{"formula": "reduced-density amorphous InGaZnO₄ (ρ = 5.24 g cm⁻³)", "case": "24 In atoms, no defects, quench #7", "xc": "HSE06 on r2SCAN geometries", "remark": "such values missed their lab check, which had only other elements; a learned potential made the glass", "mean size of the quadrupole coupling C_Q of ¹¹⁵In (over all) [MHz]": 218, "mean size of the quadrupole coupling C_Q of ¹¹⁵In (over the 4 bonded to 4 O) [MHz]": 299, "mean size of the quadrupole coupling C_Q of ¹¹⁵In (over the 14 bonded to 5 O) [MHz]": 206, "mean size of the quadrupole coupling C_Q of ¹¹⁵In (over the 6 bonded to 6 O) [MHz]": 192}